Calculations on AlGeTe (R-3m) with r²SCANh yield a formation energy from the elements of -0.4 eV per atom. Calculations on Hg4S4TeZn (I-4m2) with r²SCAN+rVV10 yield a crystal elongation from the Wulff construction of 1, a flatness of the minimum-surface-energy crystal shape of 1.35, an area fraction of the dominant facet family in the Wulff shape of 36 %, a Wulff-shape surface energy Σγ_hkl A_hkl/ΣA_hkl of 0.335 J/m^2, an energy of formation of a 5 nm nanocrystal of -0.235 eV per atom and a sphericity (Wulff construction) of 0.89. With DFT-r2SCAN, we obtain for Cu4Ni3Zn (C2/m) (remark: the magnetic order is undecided) a max. atomic moment of 0.30 Bohr magnetons, a μ_0M of 0.00 T, a magnitude of the spin polarization at the Fermi level of 0.00 % and an energy of the lowest non-ferromagnetic order relative to the ferromagnetic state of -1 meV per magnetic atom. Calculations on the (101) surface of ScV3O9 (P21/m) with DFT-r2SCAN yield a γ_surf of 0.5 J/m^2. Calculations on GeMg15S8Se8 (Fmm2) with r²SCANh yield a computed band gap with SOC of 2.51 eV, a density of 2.80 g/cm³ and an E_compound − E_competing phases of 65 meV/atom. With r²SCAN, at 300 K with vibrations, we obtain for FeGaO6Te (P-31c) a phonon-corrected volume V at 300 K from the r2SCAN meta-GGA of 10.68 Å³/atom. Calculations on the (100) surface of La4InTe3 (I4/mmm) with r²SCAN+rVV10 yield a γ_surf of 0.7 J/m^2. With DFT-r2SCAN, we obtain for La4O18RhSi5 (P1) a modulus of rigidity of 34 GPa and a modulus of elasticity in tension of 89 GPa. Calculations on AsMg2P3Sn2 (C2) with a search for surface states (r²SCAN+rVV10) (remark: may differ on a face or cut of like energy) yield a computed extension of empty surface states into the gap from the conduction band edge of 0.41 eV, a computed band gap narrowing due to occupied surface states of 0.00 eV and a computed energy range of the band gap covered by surface states of 0.41 eV. Calculations on the Ag2HgS3SeSi (110) surface (Pc) with r²SCAN+rVV10 yield a γ_surf of 0.3 J/m^2. Calculations on ScNbGe (P4/nmm) with DFT-r2SCAN yield a mean atomic volume of 19 Å³/atom. With DFT-r2SCAN, we obtain for MgNb2O15Pb5Ti2 (Cm) a density of 7.98 g/cm³, an E_compound − E_competing phases of 14 meV/atom and a cohesive energy (E_coh) of 5.62 eV per atom.